- GaBr2 (C2/m): r2SCAN+rVV10 electron effective mass 0.40 m0
- C28H26Sn2 (#2): rVV10 (remark: doubtful: two programs disagree under rVV10) electron effective mass 2.42 m0